Computed values

GGA-PBEsol predicts that a (10-10)-oriented Pt₅Co surface (#189) (12.3 Å film) has a work function φ of 5.4 eV.

GGA-PBEsol gives a (010)-oriented In₃ZrHf₂ surface (#65) (13.1 Å film) a work function φ of 4.0 eV.